## [Ni(NH3)2(H2O)4]3+ (solvent: water), octahedral, doublet
ωB97M-V/SMD//B3LYP-D4 with no outer waters results
Ni IAO atomic charge: 1.53 e
average ammine ligand charge (IAO): 0.41 e
mean IAO charge of the aqua ligands: 0.16 e
IAO charge on the most positive H: 0.457 e
electron spin population at the nickel centre: 0.94